Computed values

Q: What does r2SCAN+D3(BJ)+SOC give for Ag2HgGeTe4 (space group I-4, #82) (-1.5% (001) biaxial strain)?
A: The volume is 31.4 Å^3/atom.